First-principles data

formula, space group, case, functional, remark, result
rhodium silicide, "P2_13, No. 198", "free-standing [100] nanowire (d = 0.46 nm), 6 atoms per unit cell, composition Rh3Si3, T = 300 K, transport along the wire axis", PBEsol on rescaled r2SCAN geometries, not checked against measurements; partly reconstructed from the ideal cut, ballistic electrical conductance for a chemical potential shift of -0.2 eV 2.85 G₀; ballistic electrical conductance for a chemical potential shift of -0.1 eV 2.98 G₀; ballistic electrical conductance for a chemical potential shift of +0.1 eV 3.02 G₀; ballistic electrical conductance for a chemical potential shift of +0.2 eV 3.72 G₀
ruthenium aluminide, "Pm-3m, No. 221", "free-standing [100] nanowire (d = 1.17 nm), 24 atoms per unit cell, composition Al12Ru12, T = 300 K, transport along the wire axis", PBEsol on rescaled r2SCAN geometries, not checked against measurements; functionals differ widely on its moments, ballistic electrical conductance for a chemical potential shift of -0.2 eV 16.2 G₀; ballistic electrical conductance for a chemical potential shift of -0.1 eV 14.8 G₀; ballistic electrical conductance for a chemical potential shift of +0.1 eV 14.0 G₀; ballistic electrical conductance for a chemical potential shift of +0.2 eV 11.0 G₀
iridium, "Fm-3m, No. 225", "free-standing [100] nanowire (d = 1.68 nm), temperature 300 K, axial current flow, 60 atoms in the 1D unit cell", RPBE on rescaled r2SCAN geometries, not checked against measurements; the k-mesh may miscount a channel, ballistic Landauer conductance 23.2 G₀; area-normalized ballistic conductance 0.794 ×10¹⁵ S/m²; (G_bal/A)/(G_bal/A)_bulk 0.395; ratio of electrical conductivity to that of the bulk for a common constant relaxation time 0.190
WSi2, I4/mmm, "free-standing 0.46 nm diameter [100] nanowire, 4 atoms per repeat, as W2Si2, 300 K, current along the wire", PBEsol on rescaled r2SCAN geometries, not checked against measurements; the relaxation wasn't fully converged; functionals differ widely on its moments, ballistic electrical conductance for a chemical potential shift of -0.2 eV 3.96 G₀; ballistic electrical conductance for a chemical potential shift of -0.1 eV 3.72 G₀; ballistic electrical conductance for a chemical potential shift of +0.1 eV 4.00 G₀; ballistic electrical conductance for a chemical potential shift of +0.2 eV 3.92 G₀